Computed values

According to SevenNet-l3i5 (machine-learned potential), TiZr3Hf3N7 [I4mm, no. 107] has a shear modulus (Hill average) of 122.0 GPa, a Young's modulus (Hill average) of 315.4 GPa, an elastic constant C11 of 409.2 GPa, an elastic constant C12 of 214.8 GPa, an elastic constant C13 of 139.5 GPa and an elastic constant C33 of 471.8 GPa.
At the PET-MAD-S 1.6 (machine-learned potential) level, LiKCsSb [P21/m, no. 11] shows a shear modulus (Hill average) of 7.17 GPa, a Young's modulus (Hill average) of 18.28 GPa, a highest zone-centre vibration of the computed cell of 463.8 cm⁻¹, an energy of mixing from K2LiSb and Cs2LiSb in the Cmcm structure of -4.936 meV/atom, a Poisson's ratio (Hill average) of 0.275 and a longitudinal speed of sound in a polycrystal of 2.680 km/s.